Computed values

## tetragonal Au$_4$Nb(101) surface [I4/m, no. 87], 10.5 Å film
r²SCAN results
mean nearest-neighbor separation: 2.771 Å
geometric slab thickness excluding atomic radii: 9.646 Å
shortest interatomic distance: 2.713 Å

## L12 YPd3 [Pm-3m], (111) surface, 4.7 Å film
r²SCAN results
mean nearest-neighbor separation: 2.801 Å
geometric slab thickness excluding atomic radii: 2.440 Å
shortest interatomic distance: 2.785 Å

## tetragonal Ru$_3$Nb$_5$(110) surface [P4/mmm, no. 123], 9.0 Å film
r²SCAN results
mean nearest-neighbor separation: 2.647 Å
geometric slab thickness excluding atomic radii: 6.936 Å
shortest interatomic distance: 2.540 Å

## LaRuGe3 [I4mm], (100) surface, 4.4 Å film
r²SCAN results
mean nearest-neighbor separation: 2.592 Å
geometric slab thickness excluding atomic radii: 2.519 Å
shortest interatomic distance: 2.444 Å